Computed values

Crystal	Symmetry	System	Theory	Remark	Result
(101) face of alpha-cristobalite SiO2 with 2.4 O-bound trimethylsilyl groups and 2.4 OH groups per square nanometre	-	B atom (bonded to 3 H, and to O of the surface) of intact adsorbed BH3, coverage 0.61 per nm²	r²SCAN on r²SCAN+rVV10 geometries	one of several forms of this termination; at best metastable, as a reacted form is lower	Bader charge of B (ground state) 1.88 e; Bader charge of B (with the core hole, counting its charge) 0.22 e; adsorbate's gain of Bader electrons with the core hole (which overstates the charge transfer) 0.33
zinc and germanium co-doped AlN, rocksalt phase, at 12.5% and 12.5% of the cation sites, respectively	-	stress-free, one quasi-random Al36Zn6Ge6N48 cell	r²SCAN+rVV10	-	volume per cation site 17.07 Å³
t-HfO2 (112) slab in vacuum (P42/nmc, 7 cation layers)	-	indexed on a 3.6 × 3.6 × 5.2 Å cell, bare	r²SCAN+rVV10	not checked against measurements	polar displacement of the cations relative to the anions in the film's middle (in-plane magnitude) 0.106 Å; polar displacement of the cations relative to the anions in the film's middle (out-of-plane magnitude) 0.000 Å
clean NiSi(010) slab (Miller indices referred to the Pnma cell with b shortest)	-	N atom (bonded to H, C and Si) of intact adsorbed SiH2(NHtBu)2, coverage 0.44 per nm²	RPBE ΔSCF on r²SCAN+rVV10 geometries	not checked against measurements; the thin slab distorts; the surface is metastable, as it has a lower form	core-level N 1s binding-energy shift (relative to N bonded to H, C and Si in gaseous SiH2(NHtBu)2, after adding the adsorbate-free surface's work function) -0.34 eV
hydroxylated α-Al2O3(0001), with 15.3 bridging OH per nm²	-	band of the bend of CH bonded to two C and Ru (the 2nd highest in wavenumber of 7 such; one mode per cell) at the reacting site after the step Ru(chd)(CO)3 → Ru(chd)(CO)2* + CO (chd = 1,3-cyclohexadiene), 1.4 nm² cell	rev-vdW-DF2	not checked against measurements; the product may have lower forms	infrared intensity (per cell, field normal to the surface) 0.7 km/mol
hexagonal BN	-	magnesium–nitrogen complex (MgB–NB), at the measured lattice, charge 0, spin 1/2, about C1 symmetry, nucleus: N with 1 N at 1.39 Å and 2 B at 1.45 to 1.47 Å, 1.39 Å from the atom with the most spin	HSE06	-	net p spin on the atom (in its PAW sphere) 0.034 electrons
transgranular (lattice) diffusion of Ru in fcc Ir	-	-	PBEsol	the same calculation in r2SCAN missed its lab check; not relaxed in its magnetic state	activation energy including any defect formation 4.90 eV
Zr	No. 194	vacancy-mediated lithium diffusion, on Zr's site, paired with a vacancy of Zr	optB86b-vdW on r²SCAN geometries	not checked against measurements	migration barrier (within the (001) plane) 0.53 eV; upper bound on the migration barrier (in all three dimensions) 0.68 eV; top of the highest hop in which the guest moves (above the lowest guest-vacancy pair) 0.53 eV; solute-vacancy binding energy (positive if they attract) 0.05 eV
tetragonal (P42/nmc) ZrO2 with Ba on 3.12% of the cation sites and W on 3.12% of the cation sites	-	stress-free, one quasi-random Zr30BaWO64 cell	r²SCAN+rVV10	this method missed its lab check	energy relative to the polar Pca21 phase 8.3 meV per formula unit
clean Pt(111)	-	Si atom (in Cl3Si; bonded to 3 Cl, and to Pt of the surface) of reacted Si2Cl6 (split into Cl3Si (on Pt), Cl2Si (on Pt) and Cl (on Pt)), coverage 0.94 per nm²	r²SCAN ΔSCF on r²SCAN+rVV10 geometries	not checked against measurements; other products may be lower	core-level Si 2p3/2 binding-energy shift (relative to Si bonded to 3 Cl and Si in gaseous Si2Cl6, after adding the adsorbate-free surface's work function) -1.93 eV; initial-state part of the Si 2p3/2 shift (relative to Si bonded to 3 Cl and Si in gaseous Si2Cl6, after adding the adsorbate-free surface's work function) 0.26 eV; final-state (screening) part of the Si 2p3/2 shift (relative to Si bonded to 3 Cl and Si in gaseous Si2Cl6, after adding the adsorbate-free surface's work function) -2.19 eV
non-crystalline ZnSnO3	-	reaction Zn-O + H2O → Zn-OH + H-O of one molecule with one Zn-O bond, at one 2.01 Å bond picked for a low transition state, with the attacked Zn bonded to 4 O, and the leaving O to 2 Sn and 1 Zn at angles of 98° and 132° to the bond	r²SCAN+rVV10	this method missed its lab check on reaction energies; a learned potential made the glass; other bonds change too; the search is unsure in glasses with a metal; includes a lasting rearrangement of the glass	reaction energy (from the free gas and the empty glass, negative if favourable) -0.29 eV
amorphous Hf2Si2O5N2 with one added Ni atom	-	charge +3, Fermi level at mid-gap, mean over cells' lowest sites	r²SCAN	not checked against measurements; a learned potential made the glass; charge or spin leaves the guest in some cells	solution energy (against bulk Ni) 3.33 eV; solution energy (against a free Ni atom) -1.26 eV